The (121) facet of AlFe$_2$Mn$_2$B$_4$ (Immm) was studied in PBEsol, where its E$_{surf}$ equals 2.41 J/m2.
The (001) surface of CdIn2SnAs4 (I-4) was studied in r2SCAN+rVV10, where its E$_{surf}$ equals 0.80 J/m2.
Within r²SCAN, the (110) surface of ZrIr2Pt (P4/mmm) is found to have an E$_{surf}$ of 2.78 J/m2.
Within r²SCAN, the (0001) facet of NbLi$_2$O$_3$ (R$\bar{3}$c) is found to have an E$_{surf}$ of 1.20 J/m2.
The (101) facet of GaPt$_3$Fe$_4$ (I4/mmm) was studied in r²SCAN, where its E$_{surf}$ equals 1.77 J/m2.
The (221) facet of NiMn$_3$Si (P2$_1$3) was studied in r²SCAN, where its E$_{surf}$ equals 1.82 J/m2.
The (010) facet of Au$_{36}$Cs$_{35}$ (Pmm2) was studied in r²SCAN, where its E$_{surf}$ equals 0.19 J/m2.
The (100) surface of VO (R-3m) was studied in r²SCAN, where its E$_{surf}$ equals 1.73 J/m2.
Within r²SCAN, the (112) surface of NbP (I41md) is found to have an E$_{surf}$ of 2.21 J/m2.
Within r²SCAN, the (010) facet of LiNa$_2$KGe$_2$Si$_2$ (Pnma) is found to have an E$_{surf}$ of 0.36 J/m2.
Within PBEsol, the (101) facet of ReZrN$_2$ (Pnma) (remark: perhaps lowered by a distortion) is found to have an E$_{surf}$ of 1.76 J/m2.
The (11-20) surface of Cr2NiIr3 (P-62m) was studied in r²SCAN, where its E$_{surf}$ equals 2.53 J/m2.
The (310) surface of Hg3Cd4Te6I2 (Cm) was studied in r²SCAN, where its E$_{surf}$ equals 0.17 J/m2.
The (110) surface of La8Fe4Ti4GeAsP2N12 (Pmm2) was studied in r²SCAN, where its E$_{surf}$ equals 1.35 J/m2.
Within r²SCAN, the (210) facet of MnMo (Pm$\bar{3}$m) is found to have an E$_{surf}$ of 2.36 J/m2.
Within r2SCAN+U, the (10$\bar{1}$1) facet of FeGaO$_3$ (gallium iron oxide) (P6$_3$/mmc) (remark: may be polar) is found to have an E$_{surf}$ of 1.70 J/m2.
Within r2SCAN+rVV10, the (01$\bar{2}$) facet of Cs$_8$CrO$_5$N$_9$F (P1) (non-spin-polarized) is found to have an E$_{surf}$ of 0.25 J/m2.
The (001) facet of SnTi$_{11}$N$_{11}$ (P4/mmm) was studied in r²SCAN, where its E$_{surf}$ equals 0.52 J/m2.
The (001) facet of Sn$_4$CrTi (F222) was studied in r²SCAN, where its E$_{surf}$ equals 0.69 J/m2.
The (211) facet of CsCl-type ruthenium monosilicide was studied in r²SCAN, where its E$_{surf}$ equals 1.99 J/m2.
Within r²SCAN, the (100) facet of CrFe$_3$Cu$_2$O$_8$ (P222$_1$) (remark: may be polar) is found to have an E$_{surf}$ of 1.56 J/m2.
Within r²SCAN, the (11-20) surface of D019 Fe3Sn (P63/mmc) is found to have an E$_{surf}$ of 1.44 J/m2.
The (20-1) surface of CuBSeS (Cc) was studied in r²SCAN, where its E$_{surf}$ equals 0.32 J/m2.
The (01$\bar{1}$5) facet of double perovskite MgLa$_2$GeO$_6$ was studied in r²SCAN, where its E$_{surf}$ equals 1.43 J/m2.
The (20-21) surface of MoRu3 (P-6m2) was studied in r²SCAN, where its E$_{surf}$ equals 2.95 J/m2.
Within r²SCAN, the (011) facet of Sn$_3$InLi$_2$Cs$_3$ (Pnma) is found to have an E$_{surf}$ of 0.20 J/m2.
Within r²SCAN, the (0001) surface of Li2Sc4HfV2N8 (P3m1) is found to have an E$_{surf}$ of 0.44 J/m2.
The (231) facet of WMn$_4$N$_5$ (I$\bar{4}$) was studied in r²SCAN, where its E$_{surf}$ equals 1.58 J/m2.
The (0001) facet of Al$_2$Co$_2$Si (P$\bar{3}$m1) (non-spin-polarized) was studied in r²SCAN, where its E$_{surf}$ equals 1.99 J/m2.
Within r²SCAN, the (110) facet of ordered Sn$_{0.5}$Ge$_{0.5}$ (Pmma) is found to have an E$_{surf}$ of 0.74 J/m2.
The (103) facet of Pt$_4$Ni$_3$ (I4/mmm) was studied in r²SCAN, where its E$_{surf}$ equals 2.08 J/m2.
The (110) facet of Sn$_5$Mn$_8$Ti$_7$ (P4/m) was studied in r²SCAN, where its E$_{surf}$ equals 1.74 J/m2.